* diamond(111), with one H on each top C atom, after replacing 9.1 H per nm² by Cl, 0.88 nm^2 surface supercell: r²SCAN+rVV10 (remark: from a provisional projection) avg. ICOHP (C–C back bonds, intact), before modification, surface C binding 1 added Cl -10.78 eV, ⟨ICOHP⟩ of intact C–C backbonds, after modification, surface C with 1 added Cl -10.76 eV
* 4H-SiC(000-1), with one H on each top C atom, after adsorbing 2.0 H per nm², 0.98 nm² cell: r²SCAN+rVV10 (remark: a rebuilt layer, which a real surface needn't reach; from a provisional projection; on the hexagonally stacked one of this polytype's two terraces) pre-modification mean ICOHP of the back bonds to C that survive, at surface Si that becomes bonded to 1 added H -7.27 eV, mean ICOHP of remaining silicon–carbon back bonds after the modification at surface Si attached to 1 added H -7.02 eV